MnIrB4 in Pmm2, No. 25 by PBE => lowest zone-center optical phonon frequency (negative if imaginary) 138.6 1/cm
PtAg3 in Pm-3m, (111) surface, 6.9 Å film by PBE (remark: doubtful: it includes the strain energy of another functional's geometry) => surface energy γ 0.87 J/m²
AlHfN2F in P-6m2, No. 187, (11-20) facet, d_slab = 8.3 Å by PBE => electron affinity (EA) 3.46 eV
In2ScAlN4 in Cm, No. 8, (010) facet, d_slab = 6.9 Å by HSEsol => calculated smallest direct gap 2.214 eV
Nb (niobium), (001) facet, d_slab = 21.5 Å by revPBE => electronic density of states near the Fermi level (within about 0.2 eV) 1.341 states/eV per atom
InGaAl2O6 in R3 by PBEsol => calculated bandgap 3.04 eV
beta-NaFeO2-type magnesium silicon nitride, (010) facet, d_slab = 6.5 Å by PBE => surface energy γ 1.89 J/m²
ordered Ga0.2Al0.8As in Imm2, No. 44, (100) facet, d_slab = 6.0 Å by PBE+D3 (remark: doubtful: the cell isn't fully relaxed) => surface energy γ 0.93 J/m²